Calculated properties

formula	symmetry	system	theory	remark	result
cubic In₂O₃	-	(N(O)–Mg(In)) defect complex, charge +1, spin 1/2, on the In site with 6 O at a mean 2.19 Å, about C1 symmetry, nucleus: O with 4 In at 2.14 to 2.24 Å, 2.72 Å from the atom with the most spin	DD-PBE0 on HSE06 geometries	-	isotropic ¹⁷O hyperfine coupling a -15.5 MHz; axial ¹⁷O hyperfine coupling b (A∥ = a + 2b) -6.25 MHz; quadrupole coupling eQVzz/h of ¹⁷O 1.72 MHz; net spin on the atom (in its Voronoi cell) 0.035 electrons
Si(110), with one F on each top Si atom	-	etch step (*Si)SiF3 + H2O(g) → *SiH + SiF3(OH)(g) (H2O breaking the last Si-Si back bond; once the site has reacted with 2 F2), 1.25 nm² cell	r²SCAN+rVV10	not checked against measurements	adsorption energy before reaction (negative if bound) -0.25 eV
gas-phase ligand exchange SiH2I2 + Al(N(CH3)2)3 → SiHI2N(CH3)2 + AlH(N(CH3)2)2	-	-	ωB97X-D3(BJ)	-	reaction entropy at 298 K and 1 bar 23.8 J/(mol K); zero-point contribution to the reaction enthalpy -1.2 kJ/mol
Ag at the Σ5 (310)[001] symmetric tilt grain boundary in fcc Ir	-	1.07 solute atoms per nm²	DFT-PBEsol	the same calculation in r2SCAN missed its lab check	segregation energy from its most stable site in bulk Ir (negative if bound) (most stable site) -0.98 eV
indium gallium oxide (amorphous, 1 In per 5 Ga)	-	Ga atom (bonded to 4 O; 3.50 Å from the defect) at interstitial H (charge -1; as H on metal; nearest metals Ga at 1.6 Å, Ga at 2.9 Å, In at 3.4 Å, In at 3.4 Å and Ga at 3.5 Å)	LAK on r²SCAN geometries	such values missed their lab check; a learned potential made the glass; usually not the lowest form at this charge	quadrupole coupling C_Q of ⁷¹Ga 12.3 MHz
amorphous 1:3:6 indium-gallium-zinc oxide	-	O atom (neighbours Ga at 1.80 Å (which has 4 O), Zn at 1.94 Å (4 O), Zn at 1.99 Å (4 O)), defect-free, quenched sample 7, 1 eV broadening, energy scale calibrated to ZnO's measured peak	LAK with a full core hole on r²SCAN geometries	not checked against measurements; a learned potential made the glass	peak cross-section of the O K-edge absorption (1st of 2 peaks) 1.10 Mb; peak cross-section of the O K-edge absorption (2nd of 2 peaks) 0.42 Mb
Si–C bond cleavage by aqueous HF₂⁻ in the low-k organosilicate cluster model Si(OH)₃-CH₃	-	6 further explicit waters, etchant at 1 mol/L, associative path	ωB97M-V/C-PCM//B3LYP-D4	this method missed its lab check; the change with temperature is unreliable	log10 of the Eyring rate per bond in s⁻¹ (80 °C, 1 mol/L of etchant) -11.3
BN	F-43m	(Si(B)–C(B)) defect complex, charge +1, spin 1/2, about Cs symmetry, nucleus: C with 3 N at 1.45 Å, part of the defect and with the most spin	PBEsol on HSE06 geometries	this charge is never the stable one	isotropic ¹³C hyperfine coupling a 118 MHz; axial ¹³C hyperfine coupling b (A∥ = a + 2b) 68.0 MHz; net spin on the atom (in its Voronoi cell) 0.520 electrons
1T-HfS₂	-	Nᵢ	r²SCAN+rVV10	the spin is unsure; a lower state may be missing	unpaired electrons (charge +1) 0.0; unpaired electrons (charge 0) 1; unpaired electrons (charge -1) 0.0; local moment on the N atom (charge 0, in its PAW sphere) 0.14 μB
gallium zinc oxide (amorphous, 1 Ga per 1 Zn)	-	Ga atom (with a share of the trapped electrons; neighbours O at 1.86, 1.87 and 1.89 Å; H at 1.53 Å; nearest metal Zn at 2.90 Å; 1.53 Å from the defect) at an O vacancy with one H 3.9 Å away (charge -1; as H on metal; the missing O was bonded to 3 Ga; the metals nearest to the vacant site are Ga at 1.3 Å, Ga at 1.5 Å, Zn at 1.8 Å, Zn at 3.2 Å and Zn at 3.3 Å)	r²SCAN ΔSCF	not checked against measurements; a learned potential made the glass; metals trap two of the electrons; without the cell's charged background, about 0.2 eV higher per unit of positive charge	core-level Ga 2p binding-energy shift (relative to its element's mean in the defect-free film) -0.33 eV
SiO₂(101) (α-cristobalite, 4.9 single silanols/nm²)	-	band of the O-H stretch of weakly hydrogen-bonded OH bonded to Al and Si (one mode per cell) at the reacting site before the step Al-O-H* + HfCl4 → Al-O-HfCl3* + HCl (earlier: AlMe3 monomer binds at O-H and loses Me as CH4, then H2O replaces the grafted group's Me with OH, releasing CH4 (twice)), 1.6 nm² cell	rev-vdW-DF2	such values missed their lab check in r2SCAN+rVV10	harmonic wavenumber 3426 cm-1
indium gallium oxide (amorphous, 1 In per 2 Ga)	-	In atom (bonded to 5 O at 2.11 to 2.34 Å), defect-free, quenched sample 6	r²SCAN with semicore states	such values missed their lab check, which had only other elements; a learned potential made the glass	quadrupole coupling C_Q of ¹¹⁵In 241 MHz